DFT results

DD-r2SCAN gives hydrogen in an interstitial position complexed with hydrogen in an interstitial position in m-HfO2 (N↑ − N↓ equivalent to 1 μB at q = -1 and 0 μB at q = -2, higher-lying local minimum at q = -2) (remark: one charge is never the lowest (negative U); the pair isn't bound at some charges; one vibration describes it poorly; the host also self-traps holes; such barriers missed their lab check, and real ones can be far lower) an Eb,p (classical, CC diagram, q = -2 before capture) of 1.33 eV and a nonradiative hole capture barrier in the Marcus approximation, charge state -2 before capture of 0.34 eV. transition-state theory with Eckart tunneling on r2SCAN-D4//ωB97X-D3(BJ) predicts that the abstraction Ga(CH3)3(g) + CH3(g) → Ga(CH2)(CH3)2(g) + CH4(g) has a log10 of the high-pressure-limit rate constant (cm³ molecule⁻¹ s⁻¹) at 100 °C of -16.1, a log10 of the high-pressure-limit rate constant (cm³ molecule⁻¹ s⁻¹) at 200 °C of -15.4, a log10 of the high-pressure-limit rate constant (cm³ molecule⁻¹ s⁻¹) at 300 °C of -14.8 and a log10 of the high-pressure-limit rate constant (cm³ molecule⁻¹ s⁻¹) at 400 °C of -14.4. rev-vdW-DF2 predicts that Nb on Mo's site in free-standing monolayer 2H-MoTe2 (remark: depends on the cell's size; such values missed their lab check) has a (+/0) defect level above the top of the valence band of -0.21 eV, a (+/0) defect level below the bottom of the conduction band of 1.32 eV and an ε(+1/0) vs. vacuum of -5.29 eV. PBEsol (partly with r2SCAN force constants) + T-matrix and Boltzmann transport predicts that Mg on Sn's site in rutile SnO2 [P42/mnm] (charge -2, no free-carrier scattering, 1e20 defects/cm³) (remark: the same calculation in r2SCAN missed its lab check on dopants that give free carriers; the defect's scattering is probably a little low) has a mean phonon-defect scattering rate τ⁻¹ at a frequency of 1.5 THz of 1.0 ns⁻¹, a mean phonon-defect scattering rate τ⁻¹ at a frequency of 2 THz of 3.3 ns⁻¹, a mean phonon-defect scattering rate τ⁻¹ at a frequency of 3 THz of 33 ns⁻¹, a mean phonon-defect scattering rate τ⁻¹ at a frequency of 4 THz of 47 ns⁻¹, a mean phonon-defect scattering rate τ⁻¹ at a frequency of 6 THz of 71 ns⁻¹ and a mean phonon-defect scattering rate τ⁻¹ at a frequency of 8 THz of 84 ns⁻¹. rev-vdW-DF2 gives an ordered monolayer of the carboxylic acid C5H10O2 (R-COOH → RCOO* + H*, R = butyl, H* on a surface anion) on bare (0001)-oriented α-Al2O3 substrate (coverage 3.41 molecules nm⁻², 2 per surface cell) (remark: this kind of calculation missed its lab check; such changes were mostly too negative; a surface atom has sunk, which raises the work function, and another form may be as low) a change in work function after coating, taken as the vacuum-level step with band bending neglected of 0.52 eV. LAK + defect scattering theory predicts that off-center Cl on the Hf site in HfAl [Cmcm, orthorhombic] (remark: not checked against measurements) has a Tr(Δρ0)/(3c) (c → 0) of 36.9 μΩ cm per at.%. DD-PBE0 gives a self-trapped hole center in a-Ga2O3 (peroxide configuration, q = +2) (remark: a learned potential made the glass; not checked against measurements, and a related check on crystals missed) a SD of ε(+2/0) over sites at the valence band top of 0.22 eV and a σ[ε(+2/0) − Ev] across sites at the VBM of 0.14 eV. ωB97M-V/C-PCM//B3LYP-D4 gives the aqueous cleavage of the Si-O bond of SiF2-O in the ring SiF2O(SiH2O) (a cluster model of strained SiO2) by HF2⁻ (3 further explicit waters, etchant at 1 mol/L, associative path) (remark: this method missed its lab check) a G(reactant complex) − G(separated reactants) at 25 °C of 33.9 kJ mol⁻¹, a Gibbs free energy of the first intermediate (adduct) relative to the separated reactants at 25 °C of -30.8 kJ mol⁻¹, a ΔG(TS2, 2 H transfers) vs. separated reactants at 25 °C of -26.4 kJ mol⁻¹, a relative Gibbs energy of the adduct INT2 (25 °C, separated reactants as zero) of -52.4 kJ mol⁻¹, a Gibbs energy of the third transition state relative to the separated reactants (Si-F forms, Si-O breaks and 4 H transfers, 25 °C) of -10.3 kJ/mol and a product-complex free energy at 25 °C, referenced to the free reactants of -142.6 kJ mol⁻¹.